Simulation summary

r2SCAN shifted to the HSE06 gap gives KNa2RhH6 (P-3m1, trigonal) a refractive index at 589 nm (across c) of 1.74 and a refractive index at 589 nm (along c) of 1.75.